DFT results

crystal & system & theory & remark & result \\
\hline
amorphous HfO$_{2}$ with 6.7 OH/nm² & reaction O-H* + HfCp(NMe2)3 → O-Hf(C5H5)(NMe2)2* + HNMe2 (HfCp(NMe2)3 = (cyclopentadienyl)tris(dimethylamido)hafnium) at a full inhibitor layer of butylphosphonic acid (bound by BuPO3H2 + OH* → PC4H10O3* + H2O; 3.3 per nm²), 1.19 nm² supercell & rev-vdW-DF2//r2SCAN+rVV10 & not checked against measurements; from a constrained structure, not a true saddle; one patch of a glass that a learned potential made & transition-state energy (relative to the separated reactants) 4.24 eV; activation barrier (from the adsorbed state) 5.03 eV; shift of the transition-state energy by the inhibitor (inhibited less uninhibited surface, each at its best site) 5.65 eV \\
Cu (111), bare & reaction HfCp(NMe2)3 → Hf(C5H5)(NMe2)2* + NMe2* (HfCp(NMe2)3 = (cyclopentadienyl)tris(dimethylamido)hafnium) at a full inhibitor layer of 2,2,6,6-tetramethyl-3,5-heptanedione (enol) (bound by Hthd → C11H19O2* + ½ H2; 1.3 per nm²), 1.48 nm² supercell & rev-vdW-DF2//r2SCAN+rVV10 & not checked against measurements; an unconfirmed saddle; the inhibitors move aside, over an unknown barrier & transition-state energy (relative to the separated reactants) 1.41 eV; activation barrier (from the adsorbed state) 2.20 eV; shift of the transition-state energy by the inhibitor (inhibited less uninhibited surface, each at its best site) 1.61 eV \\
amorphous Al$_{2}$O$_{3}$ with 7.2 OH/nm² & reaction O-H* + AlMe2(OiPr) → O-AlMe2* + iPrOH (AlMe2(OiPr) = isopropoxodimethylaluminium) at a full inhibitor layer of (dimethylamino)trimethylsilane (bound by SiMe3(NMe2) + H* → SiC3H9* + C2H7N; 2.7 per nm²), less one molecule per cell,, 1.11 nm² supercell & optB88-vdW//r2SCAN+rVV10 & not checked against measurements; one patch of a glass that a learned potential made; the slab has a lower form & transition-state energy (relative to the separated reactants) -2.50 eV; activation barrier (from the adsorbed state) 0.02 eV; shift of the transition-state energy by the inhibitor (inhibited less uninhibited surface, each at its best site) -0.10 eV; reaction energy (from the separated reactants to the adsorbed products) -2.55 eV; reaction energy (from the separated reactants to the separated products) -1.64 eV \\
W (110), bare & reaction Mo(CO)6 → Mo(CO)5* + CO* at a full inhibitor layer of benzenethiol (bound by PhSH → C6H5* + S* + ½ H2; 2.0 per nm²), 1.48 nm² supercell & r2SCAN+rVV10 & not checked against measurements & transition-state energy (relative to the separated reactants) 0.60 eV; activation barrier (from the adsorbed state) 1.21 eV; shift of the transition-state energy by the inhibitor (inhibited less uninhibited surface, each at its best site) 6.21 eV; reaction energy (from the separated reactants to the adsorbed products) -1.49 eV \\
amorphous SiO$_{2}$ with 4.1 OH/nm² & reaction O-H* + Ru(dmbd)(CO)3 → O-Ru(CO)3(dmbd·H)* (Ru(dmbd)(CO)3 = tricarbonyl(2,3-dimethylbutadiene)ruthenium) at a full inhibitor layer of butylphosphonic acid (bound by BuPO3H2 + OH* → PC4H10O3* + H2O; 3.4 per nm²), 1.45 nm² supercell & HSE06-D3(BJ)//r2SCAN+rVV10 & not checked against measurements; from a constrained structure, not a true saddle; one patch of a glass that a learned potential made; the slab has a lower form & transition-state energy (relative to the separated reactants) 4.81 eV; activation barrier (from the adsorbed state) 5.57 eV \\
Ru (0001), bare & reaction Ru(EtCp)2 → C14H17Ru* + H* (by C-H scission; Ru(EtCp)2 = bis(ethylcyclopentadienyl)ruthenium) at a full inhibitor layer of methanethiol (bound by MeSH → CH3S* + ½ H2; 6.3 per nm²), less one molecule per cell,, 1.57 nm² supercell & r2SCAN+rVV10 & not checked against measurements & transition-state energy (relative to the separated reactants) 0.59 eV; activation barrier (from the adsorbed state) 1.42 eV; shift of the transition-state energy by the inhibitor (inhibited less uninhibited surface, each at its best site) 2.88 eV; reaction energy (from the separated reactants to the adsorbed products) -0.03 eV \\
a-Si$_{3}$N$_{4}$ with 4.3 NH$_{2}$/nm² and 4.3 NH/nm² & reaction Mo(NMe2)4 → MoC8H24N4* (in which the surface's N-Si bond parts; Mo(NMe2)4 = tetrakis(dimethylamido)molybdenum), 1.16 nm² supercell & ωB97M-V//r2SCAN+rVV10 & r2SCAN+rVV10 missed its lab check on barriers; a structure isn't fully relaxed; its edge-sharing tetrahedra may be unusually reactive; one patch of a glass that a learned potential made; the slab has a lower form & transition-state energy (relative to the separated reactants) 0.47 eV \\
disordered RuO$_{2}$ layer on Ru(0001), with 3.8 OH per nm² (a model of ruthenium's native oxide) & reaction [C4H12NSi]* + Ru(tmm)(CO)3 → [C4H12NSi]Ru(tmm)(CO)2* + CO (Ru(tmm)(CO)3 = tricarbonyl(trimethylenemethane)ruthenium) at a full inhibitor layer of bis(dimethylamino)dimethylsilane (bound by SiMe2(NMe2)2 + H* → SiC4H12N* + C2H7N; 1.9 per nm²), less one molecule per cell,, 1.57 nm² supercell & rev-vdW-DF2//r2SCAN+rVV10 & not checked against measurements; an unconfirmed saddle; its electronic state is in doubt; one patch of a glass that a learned potential made & transition-state energy (relative to the separated reactants) 1.34 eV; activation barrier (from the adsorbed state) 2.02 eV \\
bare TiN(100) & reaction [C4H7O]* + Ru(dmbd)(CO)3 → [C4H7O]Ru(dmbd)(CO)2* + CO (Ru(dmbd)(CO)3 = tricarbonyl(2,3-dimethylbutadiene)ruthenium) at a full inhibitor layer of butanal (bound by butanal → C4H7O* + ½ H2; 5.6 per nm²), less one molecule per cell,, 1.78 nm² cell & rev-vdW-DF2//r2SCAN+rVV10 & not checked against measurements; from a constrained structure, not a true saddle & transition-state energy (relative to the separated reactants) 3.48 eV \\
amorphous TiO$_{2}$ with 4.1 OH/nm² & reaction O-H* + MoCl5 → O-MoCl4* + HCl at a full inhibitor layer of butanethiol (bound by BuSH + OH* → C4H9S* + H2O; 2.7 per nm²), 1.46 nm² supercell & optB88-vdW//r2SCAN+rVV10 & not checked against measurements; a lower path may exist; an unconfirmed saddle; one patch of a glass that a learned potential made & transition-state energy (relative to the separated reactants) -0.19 eV; activation barrier (from the adsorbed state) 1.48 eV; shift of the transition-state energy by the inhibitor (inhibited less uninhibited surface, each at its best site) 0.71 eV \\
amorphous ZrO2 & reaction Zr-O + NH3 → Zr-NH2 + H-O of one molecule with one Zr-O bond, at one 2.03 Å bond picked for a low transition state, with the attacked Zr bonded to 7 O, and the leaving O to 3 Zr at angles of 106° and 110° to the bond & r2SCAN+rVV10 & barely checked against measurements; a learned potential made the glass; other bonds change too; probably about 0.2 eV too low, to judge by coupled cluster on molecules; the search is unsure in glasses with a metal; the attacked bond doesn't fully break & transition-state energy (relative to the free gas and the empty glass) 0.21 eV \\
phosphosilicate glass (PSG) with P:Si = 1:8 (Si$_{32}$P$_{4}$O$_{74}$ model) & reaction Si-O + HBr → Si-Br + H-O of one molecule with one Si-O bond, typical-bond average, N = 3 & r2SCAN on r2SCAN+rVV10 geometries & barely checked against measurements; the glass is a bond-switching model; probably about 0.2 eV too low, to judge by coupled cluster on molecules; at some sites the attacked bond doesn't fully break & transition-state energy (relative to the free gas and the empty glass) 2.19 eV; activation barrier (from the molecule's lowest state beside the bond) 1.73 eV \\
Cu$_{2}$O(100) slab with 5.6 bridge-bonded OH per nm² (native Cu oxide model) & reaction [C2H5O]* + MoCl5 → Cl* + [C2H5O]MoCl4 at a full inhibitor layer of ethanol (bound by EtOH + OH* → C2H5O* + H2O; 5.6 per nm²), less one molecule per cell,, 1.43 nm² supercell & optB88-vdW//r2SCAN+rVV10 & not checked against measurements; from a constrained structure, not a true saddle & transition-state energy (relative to the separated reactants) -0.78 eV; activation barrier (from the adsorbed state) 0.63 eV \\
bare Mo(110) & reaction Mo(MeCp)(CO)2(NO) → O* + C8H7MoNO2* (Mo(MeCp)(CO)2(NO) = dicarbonyl(methylcyclopentadienyl)(nitrosyl)molybdenum) at a full inhibitor layer of acetic acid (bound by AcOH → C2H3O* + O* + ½ H2; 3.9 per nm²), less one molecule per cell,, 1.54 nm² cell & optB88-vdW//r2SCAN+rVV10 & not checked against measurements; an unconfirmed saddle & transition-state energy (relative to the separated reactants) -3.60 eV; shift of the transition-state energy by the inhibitor (inhibited less uninhibited surface, each at its best site) 2.38 eV \\
Ta (110), bare & reaction MoOCl4 → MoCl4* + O*, 1.23 nm² supercell & optB88-vdW//r2SCAN+rVV10 & r2SCAN+rVV10 missed its lab check on barriers; a higher saddle may lie on the way & transition-state energy (relative to the separated reactants) -7.26 eV; largest barrier from a minimum on the path itself 0.35 eV \\
amorphous Si$_{36}$N$_{22}$C$_{28}$H$_{54}$ (SiCN:H, [H] = 39 at.%) & reaction Si-CH3 + CH3OH → Si-OCH3 + CH4 of one molecule with one Si-CH3 bond, single typical site: bond length 1.87 Å, Si under attack with 1 H and 3 C neighbors, departing C with 3 H and 1 Si neighbors at 105°, 113° and 114° to the bond & r2SCAN+rVV10 & barely checked against measurements; the glass is a bond-switching model; probably about 0.2 eV too low, to judge by coupled cluster on molecules & transition-state energy (relative to the free gas and the empty glass) 1.84 eV; activation barrier (from the molecule's lowest state beside the bond) 2.52 eV \\